Calculated properties

compound & space group & case & theory & remark & result \\
\hline
Mn3Ge & Pm-3m & Pt substituting for Ge, 1 in 8 & PET-OMat-S (machine-learned potential) & - & energy of substitution 0.24 eV \\
As$_{4}$In$_{2}$SnZn & I$\bar{4}$2m & - & PBE0 & - & calculated widest DOS gap near the Fermi level E$_{F}$ 1.075 eV; calculated HOMO-LUMO energy gap ΔE$_{HL}$ 1.075 eV \\
N$_{3}$Na & R$\bar{3}$m & - & PBEsol & - & cell volume per atom 14.6 Å³/atom \\
InMg$_{2}$NaSe$_{4}$ & I$\bar{4}$2m & (100) surface, 9.4 Å thick film & HISS & - & electron affinity χ 3.88 eV \\
Cl$_{5}$Cs$_{2}$In & I4mm & - & r2SCAN & - & lattice constant a 7.717 angstrom; c-axis length 9.782 angstrom \\
Al$_{2}$S$_{2}$Se & I4$_{1}$md & neutral S vacancy, 40 atoms per supercell, pure elements as reference & LDA & doubtful: it includes the strain energy of another functional's geometry & defect formation energy 3.92 eV \\
BCo$_{2}$Fe & - & (010)-oriented slab, thickness ~10 Å, Ni replacing the outermost Co atoms & r2SCAN & - & net magnetic moment μ 1.19 μB/atom \\
Zr5Pb3As & P63/mcm & neutral Zr vacancy (8-fold site), 36-atom cell & PBEsol & - & mean density of states in a window of roughly ±0.4 eV centred on E$_{F}$ 0.593 states/eV per atom \\
Al$_{2}$AsBP$_{2}$ & P3m1 & (11$\bar{2}$0) surface, 3.7 Å thick film & PBEsol+D3(BJ) & - & ionization potential 5.47 eV \\
Al$_{2}$FeMn & Fm$\bar{3}$m & (110) surface, 6.1 Å thick film & MACE-MPA-0 (machine-learned potential) & - & specific surface energy 1.68 J m-2 \\
PdSbSr & P$\bar{6}$m2 & (11$\bar{2}$0) surface, 11.3 Å thick film & HSE06 & - & calculated bandgap 0.00 eV \\
orthorhombic BaGeO$_{3}$ & - & - & HSE12 & - & calculated bandgap 6.00 eV \\
Ti4C & R-3m & (10-11) surface, 10.3 Å film & r2SCAN+D3(BJ)-ATM & - & work function φ 3.15 eV \\
Au$_{2}$CaSn$_{2}$Sr & P$\bar{3}$m1 & (11$\bar{2}$0) surface, 9.6 Å thick film & LDA & doubtful: it includes the strain energy of another functional's geometry & specific surface energy 1.03 J m-2 \\
CoLa$_{6}$Rh & R$\bar{3}$ & (11$\bar{2}$0) surface, 10.1 Å thick film & HSE06 & - & calculated bandgap 0.00 eV \\
Ga$_{4}$N$_{3}$P & Pm & As substitutional on N (site 3 of 3), substituted fraction x = 1/12 & SevenNet-0+D3(BJ) (machine-learned potential) & - & energy of substitution 1.25 eV \\
CdK$_{2}$O$_{2}$ & Pbcn & (010) surface, 6.1 Å thick film & HSE06 & doubtful: the cells may differ in a second way, such as a distortion that only some of them made, so their differences needn't come from the stated change & calculated bandgap 1.55 eV \\
BeSnSb2 & I-42d & (110) surface, 6.4 Å film & r2SCAN & - & specific surface energy 0.69 J m-2 \\
Ba2TiNbO6 & Fm-3m & Pt substituting for Ti, 1 in 4 & r2SCAN & doubtful: a missing or small moment may come from starting with too little spin, or none & mean density of states in a window of roughly ±0.4 eV centred on E$_{F}$ 0.209 states/eV per atom \\
Au$_{2}$CoSc$_{3}$ & P4/mmm & - & PBEsol & - & mean density of states in a window of roughly ±0.4 eV centred on E$_{F}$ 0.759 states/eV per atom; spin polarization P close to the Fermi level 2.34 %; Voigt–Reuss–Hill shear modulus 41.28 GPa; Young's modulus E in the Hill approximation 110.9 GPa; elastic stiffness constant C$_{11}$ 161.9 GPa; elastic stiffness constant C$_{12}$ 85.94 GPa \\
AgAl$_{6}$Cu$_{2}$Ni & Cm & (010) surface, 4.1 Å thick film & r2SCAN & - & calculated bandgap 0.00 eV \\
α-Gd$_{2}$S$_{3}$ & - & (001) surface, 22.6 Å thick film & HSE12 & - & maximum local spin moment 7.027 μ_B \\
Ba$_{3}$CoO$_{9}$Ta$_{2}$ & P$\bar{3}$m1 & neutral Ba vacancy (site 1 of 2), supercell size: 30 atoms & HSE06 & - & net μ$_{spin}$ per cell 8 μ_B; maximum local spin moment 3.116 μ_B \\
AuMoV$_{2}$ & P4/mmm & Hg substitutional on Au, substituted fraction x = 1/8 & r2SCAN & - & energy of substitution 0.66 eV \\
Ni$_{3}$Si$_{2}$Sr & P6$_{3}$/mmc & - & r2SCAN+rVV10 & - & mean density of states in a window of roughly ±0.4 eV centred on E$_{F}$ 0.448 states/eV per atom \\
Nb$_{2}$P$_{4}$Si$_{4}$TaW & I4mm & - & PET-MAD-S 1.6 (machine-learned potential) & - & ΔH$_{f}$ -0.59 eV atom⁻¹ \\
AsP$_{2}$Sb$_{3}$ & Cm & - & r2SCAN+D3(BJ) & - & mean P–neighbor distance (3 nearest neighbors) 2.579 angstrom; mean Sb–neighbor distance (3 nearest neighbors) 2.606 angstrom \\
O$_{3}$PSc & R3m & - & r2SCAN & doubtful & harmonic average of the effective mass of holes over crystal directions 8.752 mₑ \\
Mo$_{3}$RbSe$_{3}$ & P6$_{3}$/m & (0001) surface, 8.9 Å thick film & PBEsol & - & ionization potential 4.44 eV \\
C$_{3}$Ca$_{3}$Se & P$\bar{6}$m2 & - & MACE-MPA-0 (machine-learned potential) & - & Voigt–Reuss–Hill shear modulus 30.90 GPa; Young's modulus E in the Hill approximation 79.56 GPa; elastic stiffness constant C$_{11}$ 107.0 GPa; elastic stiffness constant C$_{12}$ 65.86 GPa; elastic stiffness constant C$_{13}$ 22.70 GPa; elastic stiffness constant C$_{33}$ 126.6 GPa \\
KS$_{2}$Tm & R$\bar{3}$m & (11$\bar{2}$0) surface, 6.0 Å thick film & PBEsol & - & mean density of states in a window of roughly ±0.2 eV centred on E$_{F}$ 1.869 states/eV per atom; spin polarization P close to the Fermi level -95.38 %; maximum local spin moment 1.677 μ_B \\
IrOY$_{3}$ & Cmcm & (100) surface, 7.3 Å thick film & r2SCAN & - & mean density of states in a window of roughly ±0.2 eV centred on E$_{F}$ 0.577 states/eV per atom \\